DFT results

CaLa2RhS6 (space group R-3) | TM (remark: doubtful: it includes the strain energy of another functional's geometry) | energy of formation: -1.6 eV/atom
Rb2SrSn2Se4 (space group C2/m) | TM (remark: doubtful: it includes the strain energy of another functional's geometry) | energy of formation: -1.1 eV/atom
LaBrI2 (space group P21/m, No. 11) | r2SCAN meta-GGA | energy of formation: -2.1 eV/atom
Co2CuAl4 (space group I4/mmm, No. 139) | MACE-MPA-0 (machine-learned potential) | energy of formation: -0.1 eV/atom
SrMg2Zn2 (space group I4/mmm, No. 139) | TM (remark: doubtful: it includes the strain energy of another functional's geometry) | energy of formation: -0.1 eV/atom
PdF4 (space group I41md, No. 109) | SCAN+rVV10 | energy of formation: -1.4 eV/atom
ZnTa2O6 (space group C2/m, No. 12) | DFT (PBEsol) | energy of formation: -2.5 eV/atom
TiIrPdCu (space group F-43m, No. 216) | r²SCAN+SOC (remark: doubtful: it includes the strain energy of another functional's geometry) | energy of formation: -0.5 eV/atom
η-Nb3Cr3C | PET-OMat-S (machine-learned potential) | energy of formation: -0.2 eV/atom
HfTaAg (space group P4/nmm, No. 129) | MS-PBEl (remark: doubtful: it includes the strain energy of another functional's geometry) | energy of formation: -0.1 eV/atom
Mn2FeAs (space group F-43m, No. 216) | PET-OMat-S (machine-learned potential) | energy of formation: -0.1 eV/atom
Hf2NiGeSi (space group C2/m, No. 12) | BEEF-vdW (remark: doubtful: it includes the strain energy of another functional's geometry) | energy of formation: -0.8 eV/atom